Computed values

With transition-state theory on rev-vdW-DF2//r2SCAN+rVV10, we obtain for bis(diethylamino)silane adsorbed on a full inhibitor layer of aniline (bound by aniline → C6H6N* + ½ H2; 1.9 per nm²) on bare ruthenium(0001) (supercell area 1.57 nm², p_gas = 10 Pa) (remark: not checked against measurements; with estimated vibrations) a log10 of the equilibrium fractional coverage of the molecular (non-dissociated) precursor state at 250 °C, ignoring its reactions of 0.0.
Calculations on the reaction [C2H3O2]* + Hf(NO3)4 → NO3* + [C2H3O2]Hf(NO3)3 at a full inhibitor layer of acetic acid (bound by AcOH + NH2* → C2H3O2* + NH3; 4.3 per nm²), less one molecule per cell, on amorphous Si3N4 with surface densities of 4.3 NH2 and 4.3 NH per nm² (1.16 nm² supercell) with rev-vdW-DF2//r2SCAN+rVV10 (remark: not checked against measurements; its edge-sharing tetrahedra may be unusually reactive; one patch of a glass that a learned potential made; the slab has a lower form) yield a reaction energy from the separated reactants to the adsorbed products of -0.60 eV and a reaction energy including product desorption, relative to the separated reactants of 0.01 eV.
Calculations on an H atom (neighbours Zn at 1.63 Å (which has 3 O), Zn at 1.66 Å (3 O); nearest O at 2.49 and 2.58 Å) at interstitial H (charge -1; as H on metal; nearest metals Zn at 1.6 Å, Zn at 1.7 Å, Zn at 2.9 Å, In at 2.9 Å and Ga at 3.0 Å) in amorphous In-Ga-Zn-O (In:Ga:Zn = 5:1:3) with HSE06 on r2SCAN geometries (remark: such values missed their lab check, which had only other elements; a learned potential made the glass; usually not the lowest form at this charge) yield a nuclear quadrupole coupling constant C_Q of ²H of 0.094 MHz and a quadrupolar asymmetry parameter η_Q of 0.12.
Calculations on the elementary step *Al(CH3)3F + *MoO2F → *Al(CH3)2F + *MoO2(CH3)F on the Mo(110) surface with harmonic transition-state theory on optB88-vdW//rev-vdW-DF2 (remark: the same calculation in rev-vdW-DF2 missed its lab check on barriers; close to its periodic image, so may depend on the cell's size; only an estimate, as no saddle converged) yield a log10 k_fwd (s⁻¹ per site, unit coverages) at 200 °C of 9.2, a log10 k_fwd (s⁻¹ per site, unit coverages) at 300 °C of 9.6 and a log10 k_fwd (s⁻¹ per site, unit coverages) at 400 °C of 9.9.